Compound & Symmetry & Functional & Result \\
\hline
rhombohedral Ce$_{3}$CmZr$_{4}$O$_{14}$ & No. 166 & r2SCAN+U & Ce-projected spin moment magnitude from a calculation with spin-orbit coupling 0.93 Bohr magnetons; magnitude of the Cm spin magnetic moment with spin-orbit coupling 6.20 Bohr magnetons; total spin magnetization with SOC 9.80 μB per formula unit \\
orthorhombic intermetallic VCoRuIr & No. 47 & r2SCAN meta-GGA & Co-projected spin moment magnitude from a calculation with spin-orbit coupling 1.24 Bohr magnetons \\
orthorhombic LiSnRuO$_{4}$ (lithium tin ruthenium oxide) & No. 74 & r2SCAN meta-GGA & Ru-projected spin moment magnitude from a calculation with spin-orbit coupling 0.25 Bohr magnetons; total spin magnetization with SOC 0.37 μB per formula unit \\
monoclinic PtInF$_{6}$ (platinum indium fluoride) & No. 12 & r2SCAN+rVV10 & Pt-projected spin moment magnitude from a calculation with spin-orbit coupling 0.53 Bohr magnetons; total spin magnetization with SOC 0.96 μB per formula unit \\
Ba2Cu2Te4O11Br2 & P-1 & r2SCAN meta-GGA & Cu-projected spin moment magnitude from a calculation with spin-orbit coupling 0.67 Bohr magnetons \\
trigonal RbPuSnBr$_{6}$ (rubidium plutonium tin bromide) & No. 149 & r2SCAN+U & Pu-projected spin moment magnitude from a calculation with spin-orbit coupling 4.65 Bohr magnetons; total spin magnetization with SOC 4.86 μB per formula unit \\
monoclinic Cs$_{2}$Sc$_{2}$NpTe$_{6}$ (cesium scandium neptunium telluride) & No. 12 & r2SCAN+rVV10 & Np-projected spin moment magnitude from a calculation with spin-orbit coupling 3.11 Bohr magnetons \\
rhombohedral Na$_{3}$PuBr$_{6}$ (sodium plutonium bromide) & No. 146 & r2SCAN+U & Pu-projected spin moment magnitude from a calculation with spin-orbit coupling 4.65 Bohr magnetons; total spin magnetization with SOC 4.86 μB per formula unit \\
Ba2ReO3N & Cmcm & r2SCAN meta-GGA & Re-projected spin moment magnitude from a calculation with spin-orbit coupling 0.17 Bohr magnetons; total spin magnetization with SOC 0.41 μB per formula unit \\
cubic intermetallic Ta$_{2}$MnFe & No. 225 & r2SCAN meta-GGA & Mn-projected spin moment magnitude from a calculation with spin-orbit coupling 0.17 Bohr magnetons; Fe-projected spin moment magnitude from a calculation with spin-orbit coupling 1.55 Bohr magnetons \\
triclinic ordered NaHg$_{0.5}$Cd$_{0.5}$F$_{4}$ & No. 2 & r2SCAN meta-GGA & Hg-projected spin moment magnitude from a calculation with spin-orbit coupling 0.25 Bohr magnetons; Cd-projected spin moment magnitude from a calculation with spin-orbit coupling 0.15 Bohr magnetons; F-projected spin moment magnitude from a calculation with spin-orbit coupling 0.13 Bohr magnetons \\
monoclinic CsPuCl$_{6}$ (cesium plutonium chloride) & No. 12 & r2SCAN+rVV10 & Pu-projected spin moment magnitude from a calculation with spin-orbit coupling 2.94 Bohr magnetons \\